Simulation summary

Formula & System & Method & Remark & Result \\
\hline
5-layer stack of WS2 in AbA BcB CaC BcB CbC stacking & stacking sequence read from the bottom up, capital letters denote anions & rev-vdW-DF2 & not checked against measurements & mean electrostatic potential at layer 2's atoms minus layer 1's (from the bottom) -52.3 mV; mean electrostatic potential at layer 3's atoms minus layer 2's (from the bottom) -60.2 mV; mean electrostatic potential at layer 4's atoms minus layer 3's (from the bottom) 59.6 mV; mean electrostatic potential at layer 5's atoms minus layer 4's (from the bottom) -8.3 mV \\
a 5-layer stack of MoS2 in AbA BcB AbA BaB CbC stacking & sites lettered from the bottom, anions in capitals & r²SCAN+rVV10 & not checked against measurements & mean electrostatic potential at layer 2's atoms minus layer 1's (from the bottom) -45.9 mV; electron transfer upward from layer 1 to layer 2 1.70 ×10¹² cm⁻²; mean electrostatic potential at layer 3's atoms minus layer 2's (from the bottom) 54.5 mV; electron transfer upward from layer 2 to layer 3 -1.78 ×10¹² cm⁻²; mean electrostatic potential at layer 4's atoms minus layer 3's (from the bottom) 0.7 mV; electron transfer upward from layer 3 to layer 4 0.05 ×10¹² cm⁻² \\
5-layer stack of BN in Ab Bc Cb Bc Ca stacking & stacking sequence read from the bottom up, capital letters denote anions & rev-vdW-DF2 & not checked against measurements & mean electrostatic potential at layer 2's atoms minus layer 1's (from the bottom) 161.0 mV; mean electrostatic potential at layer 3's atoms minus layer 2's (from the bottom) 6.0 mV; mean electrostatic potential at layer 4's atoms minus layer 3's (from the bottom) 0.8 mV; mean electrostatic potential at layer 5's atoms minus layer 4's (from the bottom) 104.8 mV \\
5-layer stack of WSe2 in AbA CaC AbA BaB AcA stacking & stacking sequence read from the bottom up, capital letters denote anions & rev-vdW-DF2 & not checked against measurements & mean electrostatic potential at layer 2's atoms minus layer 1's (from the bottom) 60.6 mV; mean electrostatic potential at layer 3's atoms minus layer 2's (from the bottom) -51.1 mV; mean electrostatic potential at layer 4's atoms minus layer 3's (from the bottom) -1.6 mV; mean electrostatic potential at layer 5's atoms minus layer 4's (from the bottom) -61.1 mV \\